Simulation summary

Within r2SCAN, Sc₂Zr₄Ir₃Al (P4/mbm, No. 127) is found to have a density of 8.79 g/cm³, an energy above competing phases of 150 meV/atom, a cohesive energy of 6.26 eV/atom and a states at Fermi level of 0.65 per eV per atom.
Within r2SCAN+rVV10, BaBr₂ (P-3m1, No. 164) is found to have a density of 4.00 g/cm³, an energy above competing phases of 151 meV/atom and a cohesive energy of 4.14 eV/atom. When BaBr2 (Pnma) is measured, the cohesive energy is 4.04 eV per atom (heats of formation). When BaBr2 (orthorhombic, Pnma) is measured, the density is 4.781 g/cm³ (298 K).
Within r2SCAN+rVV10, Na₂LiAlF₆ (Fm-3m, No. 225) is found to have a density of 3.11 g/cm³, an energy above competing phases of 28 meV/atom and a cohesive energy of 4.74 eV/atom.
Within r2SCAN+rVV10, IrBrCl2 (C2/m) is found to have a density of 6.08 g/cm³, an energy above competing phases of 2 meV/atom and a cohesive energy of 3.56 eV/atom.
Cs₃BaHTe₂ (I4mm, No. 107) was studied in r2SCAN, where its density equals 4.46 g/cm³, its energy above competing phases equals 71 meV/atom and its cohesive energy equals 2.73 eV/atom.
Pd₆PbSe₂ (I4mm, No. 107) was studied in r2SCAN, where its density equals 10.18 g/cm³, its energy above competing phases equals 49 meV/atom, its cohesive energy equals 3.88 eV/atom and its states at Fermi level equals 0.38 per eV per atom.
Li₉Cr₂F₁₅ (Cm, No. 8) was studied in r2SCAN+U, where its density equals 3.06 g/cm³ and its energy above competing phases equals 31 meV/atom.
RbTl₂Cr₃O₁₂ (C2/m, No. 12) was studied in r2SCAN+rVV10, where its density equals 4.80 g/cm³, its energy above competing phases equals 6 meV/atom and its cohesive energy equals 4.48 eV/atom.
NbSbS2 (P63/mmc) was studied in vdW-DF-cx, where its density equals 5.65 g/cm³, its energy above competing phases equals 11 meV/atom and its states at Fermi level equals 0.21 per eV per atom.
Within r2SCAN, GaAl₂Ge₃ (P2/m, No. 10) is found to have a density of 5.36 g/cm³, an energy above competing phases of 318 meV/atom, a cohesive energy of 3.29 eV/atom and a states at Fermi level of 0.40 per eV per atom.
ZrTi₂Hg (P4₂/mmc, No. 131) was studied in PBEsol, where its density equals 8.79 g/cm³ and its states at Fermi level equals 0.89 per eV per atom.
Within r2SCAN, CaCuBi (P6₃mc, No. 186) is found to have a density of 6.99 g/cm³, an energy above competing phases of 51 meV/atom, a cohesive energy of 3.33 eV/atom and a states at Fermi level of 0.02 per eV per atom.
Within optB86b-vdW, Zr5HTe4 (I4/m) is found to have a density of 7.19 g/cm³, an energy above competing phases of 11 meV/atom and a states at Fermi level of 0.38 per eV per atom.
Within r2SCAN, perovskite TlCrO₃ is found to have a density of 9.13 g/cm³, an energy above competing phases of 146 meV/atom and a cohesive energy of 4.39 eV/atom.
Sr₇Ti₉P₄O₁₆ (P4/mmm, No. 123) was studied in r2SCAN, where its density equals 4.72 g/cm³, its energy above competing phases equals 24 meV/atom, its cohesive energy equals 6.03 eV/atom and its states at Fermi level equals 0.30 per eV per atom.
Within PBEsol, LiNiSb (P-3m1, No. 164) is found to have a density of 6.31 g/cm³ and a states at Fermi level of 0.47 per eV per atom.